Computed values

| formula | symmetry | method | result |
|---|---|---|---|
| TiAuAl | P6̄2m | MACE-MPA-0 (machine-learned potential) | bulk modulus 138 GPa |
| Al4Te2SeS | R3m | HSE06+D3 | volume 27.4 Å³/atom |